DFT results

| Formula | Space group | Theory | Volume per atom [Å3/atom] |
|---|---|---|---|
| Sc2NiAs2 | P63mc | r2SCAN meta-GGA | 17.5 |
| BaNiRh3O8 | R-3m, No. 166 | r²SCAN+U | 15.2 |